Y2TiPd9 (space group P4/mmm), neutral Y interstitial, 24-atom cell; MS-PBEl (remark: doubtful: the cell's symmetry or starting geometry may have kept it from a lower structure); density of states within about 0.4 eV of the Fermi level 0.312 states/eV per atom
monoclinic In2ZrF6(010) (space group C2/m), 15.5 Å thick layer; HSE06; electron affinity 3.1 eV
hexagonal CaPtAs (space group P-6m2), neutral calcium vacancy (site 2 of 2), periodic cell with 36 atoms; PBEsol (remark: doubtful); density of states within about 0.4 eV of the Fermi level 0.482 states/eV per atom
monoclinic FeNi4Al(100) (space group C2/m), 7.6 Å thick layer; PBEsol; surface energy 2.6 J/m2
hR24-tungsten triboride(10-10), 4.5 Å thick layer; HSE06 (remark: doubtful: it includes the strain energy of another functional's geometry); surface energy 3.8 J/m2
tetragonal Ti2FePtSb2 (space group I-42d); PBEsol; volume 18 Å³/atom
V5BGe3 (space group P63/mcm), Ga substituting for B, 1 in 4; r2SCAN; substitution energy 2.0 eV
ZrGa2-type TiAl2, vanadium dopant on a titanium site, on 1 of 12 sublattice sites; PBEsol; substitution energy 0.7 eV
NbV4In (space group F-43m), neutral In vacancy, 24-atom cell; r2SCAN (remark: doubtful: the average over energy may be far from the value at the Fermi level itself, and can even change the other way); density of states within about 0.4 eV of the Fermi level 1.185 states/eV per atom
trigonal Au3In4Sn2 (space group P3m1), antimony dopant on a tin site (site 1 of 2), on 1 of 8 sublattice sites; MACE-MPA-0 (machine-learned potential); substitution energy 0.2 eV
CoNiZnGe (space group F-43m), (110) surface, 4.0 Å film; HSE06; net magnetic moment 0.5 μB/atom
monoclinic LaLuTa2O8 (space group P2), hafnium dopant on a tantalum site (site 2 of 2), on 1 of 4 sublattice sites; r2SCAN; calculated widest gap near the Fermi level 4.181 eV; calculated gap between filled and empty levels 0.000 eV
tetragonal HfZr3NbN5(110) (space group I4mm), 4.5 Å thick layer; r2SCAN; density of states within about 0.2 eV of the Fermi level 0.472 states/eV per atom
orthorhombic SnGe3O8 (space group Pmmm), silicon dopant on a germanium site (site 3 of 3), on 1 of 9 sublattice sites; r2SCAN; lattice constant a 2.941 Å; lattice constant b 6.320 Å; lattice constant c 6.386 Å; mean distance from the doped site to its 6 nearest neighbours 1.823 Å; change in volume per atom -1.346 %
YPt2Ga (space group P63/mmc), (11-20) surface, 10.8 Å film; PBEsol; density of states within about 0.2 eV of the Fermi level 0.456 states/eV per atom
trigonal Sr2CaO3(10-10) (space group P-3m1), 12.3 Å thick layer; optB86b-vdW (remark: doubtful: it includes the strain energy of another functional's geometry); surface energy 1.8 J/m2
monoclinic In6Ga12As3Bi2Sb13 (space group Cm), near configuration; TPSS (remark: doubtful: it includes the strain energy of another functional's geometry); interaction energy of the pair (negative for attraction) -0.067 eV
La3CuO6 (space group P2/m), (110) surface, 9.5 Å film; EV93; ionization energy 4.6 eV
ScRuIn (space group P-62m), (10-10) surface, 4.4 Å film; PBEsol; calculated band gap 0.0 eV
orthorhombic In2Al3P3As2 (space group Imm2); LDA (remark: doubtful: it includes the strain energy of another functional's geometry); formation energy -0.4 eV/atom
tetragonal TiSiC2(100) (space group P-4m2), 7.9 Å thick layer; MS-PBEl; calculated band gap 0.6 eV
tetragonal Sc3Ir2Zn(101) (space group P4/mmm), 12.1 Å thick layer; LDA; work function 4.0 eV
triclinic GaSe2 (space group P-1), free-standing 2D crystal, layer number N = 1; LDA; hole mass (harmonic mean over directions) 1.122 m_e
NbWB (space group P21/m); r2SCAN; volume 13 Å³/atom
rhombohedral Rh4NiSi2 (space group R-3m); r2SCAN (remark: doubtful: a missing or small moment may come from starting with too little spin, or none); formation energy -0.6 eV/atom
orthorhombic HfNiGe2(100) (space group Pmn2_1), 7.8 Å thick layer; BLYP; work function 3.9 eV
orthorhombic Cu2CdSiS2Se2 (space group Fmm2); r²SCAN+SOC; calculated band gap 1.1 eV
triclinic Sc4Hf5ZrCo4 (space group P1); HSE12 (remark: doubtful: it includes the strain energy of another functional's geometry); energy of mixing from Sc2Zr3Co2 and Sc2Hf3Co2 in the C2/m structure 0.947 meV/atom
Pt4Pd4Bi (space group I4/mmm); PBEsol; volume 16 Å³/atom
triclinic AgGaP2Se5S (space group P1); rev-vdW-DF2; formation energy -0.2 eV/atom
monoclinic Nb10Mo (space group C2/m); MACE-MPA-0 (machine-learned potential); bulk modulus 185 GPa
Ge2Si5C (space group P3m1), In substituting for Si (site 3 of 5), 1 in 20; r2SCAN; density of states within about 0.4 eV of the Fermi level 0.113 states/eV per atom